Simulation summary

MgGeP<sub>2</sub> (I-42d) was studied in derived from HSE06, and from the study of doping limits (r2SCAN, against HSE06's band edges), where its span between the two doping limits equals 1.54 eV.
ordered GeTe<sub>0.25</sub>Se<sub>0.75</sub> (Pmn2<sub>1</sub>) was studied in derived from HSE06, and from the study of doping limits (r2SCAN+rVV10, against HSE06's band edges), where its span between the two doping limits equals 0.54 eV.
Within derived from HSE06, and from the study of doping limits (r2SCAN, against HSE06's band edges), B<sub>4</sub>C (Cm) is found to have a span between the two doping limits of 2.05 eV.
Zn4PS2Br (I-4) was studied in derived from HSE06, and from the study of doping limits (r2SCAN, against HSE06's band edges), where its span between the two doping limits equals 0.55 eV.
Within derived from HSE06, and from the study of doping limits (r2SCAN, against HSE06's band edges), RhGeTe (Pbca) is found to have a span between the two doping limits of 1.49 eV.
rock-salt YN (Fm-3m) was studied in derived from HSE06, and from the study of doping limits (r2SCAN, against HSE06's band edges), where its span between the two doping limits equals 3.45 eV.
Within derived from HSE06, and from the study of doping limits (r2SCAN, against HSE06's band edges), Mg<sub>4</sub>BeGa<sub>6</sub>Al<sub>4</sub>Te<sub>20</sub> (C2) is found to have a span between the two doping limits of 0.70 eV.
Within derived from HSE06, and from the study of doping limits (r2SCAN, against HSE06's band edges), LiMg14GaS16 (I4/mmm) is found to have a span between the two doping limits of 0.47 eV.